Computed values

Formula, Symmetry, System, Theory, Remark, Result
ScPdAu4, C2/m, "(0 1 0) surface plane, 8.6 Å film", r2SCAN, -, computed band gap 0.00 eV
Zr2TaC2, C2/c, "Zr_i^{0}, 30-atom cell, from the pure elements", r2SCAN, -, E_form 4.79 eV
NiVO4, C2/c, "(1 1 0) surface plane, 4.5 Å film", HSE06, -, ionization energy 8.33 eV
Hf2Nb2In, I4/mmm, "Zn substituting for In, 1 in 5", HSE06, -, energy of substitution 0.25 eV
Cd10S2Te3Se5, Pm, -, PET-OMat-S (machine-learned potential), -, average volume per atom 31.0 Å³ per atom
Pb2MgCdSn2Se6, C2, -, PBEsol, doubtful: it relaxed to a cell whose proportions differ from the given one's by over 8%, median ħω of optical transitions 2.375 eV; ΔE_mix vs. Imm2 PbCdSnSe3 and Imm2 PbMgSnSe3 0.192 meV per atom
BaPtGa, P4/nmm, -, SevenNet-l3i5 (machine-learned potential), -, stiffness matrix element C44 16.53 GPa; Voigt-Reuss-Hill Poisson ratio ν_VRH 0.399; longitudinal wave velocity of the polycrystalline aggregate 2.897 km s⁻¹; S-wave velocity of the polycrystalline material 1.186 km s⁻¹; Debye temperature ΘD from the average sound velocity 136.1 K
In2BiSb3, P-6m2, -, PET-OMat-S (machine-learned potential), -, formation energy 0.09 eV/atom
CoNi6Ge, Amm2, far pair, HSE06, doubtful: it includes the strain energy of another functional's geometry, pairwise interaction energy ΔE_int (positive = repulsive) 0.226 eV
Sc3Ir2Ga3, P31m, "neutral Ir-on-Ga antisite, 24-atom cell", HSE06, -, electronic DOS in a window of about ±0.4 eV centered on the Fermi energy 0.473 states/eV per atom
ZrNi2Si2, I4/mmm, "Mg_Ni, 1 in 10", r2SCAN, -, energy of substitution 1.80 eV
ScZr3N4, Pm-3m, -, HSE06, -, electronic DOS in a window of about ±0.4 eV centered on the Fermi energy 0.255 states/eV per atom
GaAs (gallium arsenide), -, "Ta_Ga, 1 in 16", r2SCAN, -, lattice parameter a 5.687 Å; avg. dopant–NN distance (4 neighbors) 2.521 Å; change in cell volume per atom 1.103 %
In3Al2N3P2, Cm, -, WC, -, computed gap between the highest occupied and lowest unoccupied levels 0.000 eV
BaMgS2, Pnma, "(0 0 1) surface plane, 6.9 Å film", HISS, -, EA 3.22 eV
Ba2Zn2PAsO, Cm, "(0 1 0) surface plane, 8.1 Å film", GAM, -, EA 2.75 eV
low-cristobalite beryllium fluoride, -, "(0 0 1) surface plane, 9.9 Å film", TPSS, -, ionization energy 9.48 eV
WTi3C4, I4/mmm, "(1 0 0) surface plane, 4.3 Å film", r2SCAN, -, mean nearest-neighbour distance 2.099 Å; vertical distance between the film's topmost and bottommost nuclei 2.215 Å; minimum atomic pair distance r_min 2.012 Å
ZrSn2S6, P-31m, "sheet, 3 layers", HSE06+D3, -, EA 5.66 eV
HfZrVSe6, R3, -, r2SCAN+D3(BJ), -, spin polarization around the Fermi energy 70.90 %; largest local spin magnetic moment μ_spin 1.493 μB
NbSe2, P63/mmc, "In substituting for Nb (site 2 of 2), 1 in 12", HSE06+D3(BJ), -, electronic DOS in a window of about ±0.4 eV centered on the Fermi energy 0.488 states/eV per atom
MoPd8, I4/mmm, -, r2SCAN-L, -, electronic DOS in a window of about ±0.4 eV centered on the Fermi energy 0.960 states/eV per atom
FePtNi2, P4/mmm, "Mn_Fe, 1 in 8", PBEsol, -, electronic DOS in a window of about ±0.4 eV centered on the Fermi energy 0.887 states/eV per atom; spin polarization around the Fermi energy -45.02 %; net spin magnetic moment per cell 38.59 μB; largest local spin magnetic moment μ_spin 3.452 μB
Ti3CrC4, R-3m, "Ta_Ti (site 2 of 2), 1 in 12", PBEsol, "doubtful: the cells may differ in a second way, such as a distortion that only some of them made, so their differences needn't come from the stated change", electronic DOS in a window of about ±0.4 eV centered on the Fermi energy 0.344 states/eV per atom; net spin magnetic moment per cell 0.000 μB; largest local spin magnetic moment μ_spin 0.000 μB
Rb3SbF6, R3, "Hf_Sb, 1 in 4", rVV10, doubtful, net spin magnetic moment per cell 0.245 μB; largest local spin magnetic moment μ_spin 0.014 μB
ScZrGe4, Amm2, "(0 1 0) surface plane, 3.8 Å film", r2SCAN, -, electronic DOS in a window of about ±0.2 eV centered on the Fermi energy 0.358 states/eV per atom
Ir3Co4Pt, P4mm, "(1 1 0) surface plane, 9.3 Å film", HSE06, -, net magnetic moment μ 1.54 μB per atom
Cs2SnSb2, C2/c, "Bi substituting for Sb, 1 in 12", PBEsol, -, energy of substitution 0.16 eV
Au5Ag5Sn2, C2/m, "Ga_Sn, 1 in 6", SOGGA11, doubtful: it includes the strain energy of another functional's geometry, energy of substitution 0.18 eV
MnAsS4, -, "As_S^{0} (next to 1 As and 2 Mn) in a sheet, 36-atom cell", r2SCAN, -, distance between the outermost atomic planes 2.873 Å; average nearest-neighbor outward relaxation at the defect site -0.006 Å; largest displacement of a host atom 0.114 Å
ordered GaSe0.375S0.625, Cm, -, BLYP+D3(BJ), -, effective mass of electrons 0.18 mₑ
ZnGaNO, Pmc21, -, HSEsol, -, computed band gap 2.68 eV